DFT results

- a-SiO2 slab with 4.1 surface OH per nm², H2 adsorbed on a full inhibitor layer of bis(dimethylamino)dimethylsilane (bound by SiMe2(NMe2)2 + H* → SiC4H12N* + C2H7N; 2.1 per nm²), surface cell area 1.45 nm²: r²SCAN+rVV10 (remark: one patch of a glass that a learned potential made; the slab has a lower form) d(H_ads–O_surf), shortest 2.65 angstrom, net Bader charge of the adsorbed molecule 0.00 e